Simulation summary

crystal	space group	method	remark	energy of mixing from BaHN and CaHN in the I4mm structure [meV/atom]
ordered Ba0.5Ca0.5HN	I41md, #109	PET-OMAD-S (machine-learned potential)	doubtful: the cell and its end members may not have kept one structure	61.99